First-principles data

According to r2SCAN+rVV10, trigonal indium(I) selenide (P3̄m1, trigonal) has a small-sphere absorption in water over the 400–700 nm range of 12 μm²/μm³ and a small-sphere absorption in water over the 700–1350 nm range of 6.5 μm²/μm³. At the r2SCAN+rVV10 level, La5PS4 (I4/mmm) shows a small-sphere absorption in water over the 400–700 nm range of 24 μm²/μm³ and a small-sphere absorption in water over the 700–1350 nm range of 27 μm²/μm³. According to r²SCAN, trigonal Ru₂Pt (P3̄m1, trigonal) has a small-sphere absorption in water over the 400–700 nm range of 6.3 μm²/μm³ and a small-sphere absorption in water over the 700–1350 nm range of 1.6 μm²/μm³. According to r2SCAN+rVV10, trigonal NiCo₂Te₆ (P3̄1m, trigonal) has a small-sphere absorption in water over the 400–700 nm range of 17 μm²/μm³ and a small-sphere absorption in water over the 700–1350 nm range of 5.5 μm²/μm³. At the r²SCAN level, orthorhombic LaAu₃Sn₂ (Immm, orthorhombic) shows a small-sphere absorption in water over the 400–700 nm range of 19 μm²/μm³ and a small-sphere absorption in water over the 700–1350 nm range of 3.6 μm²/μm³. According to r²SCAN, Zr4Ti3Co2 (C2/m) has a small-sphere absorption in water over the 400–700 nm range of 13 μm²/μm³ and a small-sphere absorption in water over the 700–1350 nm range of 4.3 μm²/μm³. At the r²SCAN level, Ti3Ni2Pd2P4 (Pm) shows a small-sphere absorption in water over the 400–700 nm range of 14 μm²/μm³ and a small-sphere absorption in water over the 700–1350 nm range of 4.1 μm²/μm³. According to r²SCAN, tetragonal NiCuAs (P4/nmm, tetragonal) has a small-sphere absorption in water over the 400–700 nm range of 21 μm²/μm³ and a small-sphere absorption in water over the 700–1350 nm range of 7.3 μm²/μm³. According to r²SCAN, Ba2MgPd4Sn3 (P-4m2) has a small-sphere absorption in water over the 400–700 nm range of 32 μm²/μm³ and a small-sphere absorption in water over the 700–1350 nm range of 6.7 μm²/μm³. At the r²SCAN level, monoclinic ScZrCu₃ (C2/m, monoclinic) shows a small-sphere absorption in water over the 400–700 nm range of 17 μm²/μm³ and a small-sphere absorption in water over the 700–1350 nm range of 4.7 μm²/μm³. At the r²SCAN level, orthorhombic tungsten digermanide (Pnma, orthorhombic) shows a small-sphere absorption in water over the 400–700 nm range of 4.6 μm²/μm³ and a small-sphere absorption in water over the 700–1350 nm range of 1.9 μm²/μm³. At the r²SCAN level, tetragonal Pd₉Ag₂Sn (P4/mmm, tetragonal) shows a small-sphere absorption in water over the 400–700 nm range of 20 μm²/μm³ and a small-sphere absorption in water over the 700–1350 nm range of 4.1 μm²/μm³. According to r²SCAN, rhombohedral TiBe₃ (R3̄m, rhombohedral) has a small-sphere absorption in water over the 400–700 nm range of 15 μm²/μm³ and a small-sphere absorption in water over the 700–1350 nm range of 5.6 μm²/μm³. At the r²SCAN level, cubic Ti₂RhGa (F4̄3m, cubic) shows a small-sphere absorption in water over the 400–700 nm range of 9.6 μm²/μm³ and a small-sphere absorption in water over the 700–1350 nm range of 1.7 μm²/μm³. At the r²SCAN level, hexagonal LaMgSn (P6₃/mmc, hexagonal) shows a small-sphere absorption in water over the 400–700 nm range of 14 μm²/μm³ and a small-sphere absorption in water over the 700–1350 nm range of 6.0 μm²/μm³. According to r²SCAN, tetragonal HfPd₅P (P4/mmm, tetragonal) has a small-sphere absorption in water over the 400–700 nm range of 12 μm²/μm³ and a small-sphere absorption in water over the 700–1350 nm range of 3.1 μm²/μm³. According to r²SCAN, MgCu5Ge2 (P4/mmm) has a small-sphere absorption in water over the 400–700 nm range of 12 μm²/μm³ and a small-sphere absorption in water over the 700–1350 nm range of 5.8 μm²/μm³. At the r²SCAN level, tetragonal Sc₅Cu₄Zn (P4/mmm, tetragonal) shows a small-sphere absorption in water over the 400–700 nm range of 24 μm²/μm³ and a small-sphere absorption in water over the 700–1350 nm range of 10 μm²/μm³. According to r²SCAN, AgSeS (P2/m) has a small-sphere absorption in water over the 400–700 nm range of 26 μm²/μm³ and a small-sphere absorption in water over the 700–1350 nm range of 21 μm²/μm³. According to r2SCAN+rVV10, SrScBi (I4/mmm) has a small-sphere absorption in water over the 400–700 nm range of 9.9 μm²/μm³ and a small-sphere absorption in water over the 700–1350 nm range of 6.8 μm²/μm³. At the r²SCAN level, SrAgGe (P-6m2) shows a small-sphere absorption in water over the 400–700 nm range of 23 μm²/μm³ and a small-sphere absorption in water over the 700–1350 nm range of 10 μm²/μm³. At the r²SCAN level, tetragonal La₂Cu₃GaAl₄ (P4̄m2, tetragonal) shows a small-sphere absorption in water over the 400–700 nm range of 15 μm²/μm³ and a small-sphere absorption in water over the 700–1350 nm range of 6.9 μm²/μm³. At the r²SCAN level, orthorhombic Ba₂PdPt₂ (Immm, orthorhombic) shows a small-sphere absorption in water over the 400–700 nm range of 14 μm²/μm³ and a small-sphere absorption in water over the 700–1350 nm range of 5.6 μm²/μm³. According to r2SCAN+rVV10, tetragonal IST (I4/mmm, tetragonal) has a small-sphere absorption in water over the 400–700 nm range of 12 μm²/μm³ and a small-sphere absorption in water over the 700–1350 nm range of 8.6 μm²/μm³.